Computed values

BiZn2VO6 (No. 2) by DFT-r2SCAN => hole polaron mass 15 m_e
epsilon-Ag2V4O11 (No. 12) by DFT-r2SCAN => hole polaron mass 7.0 m_e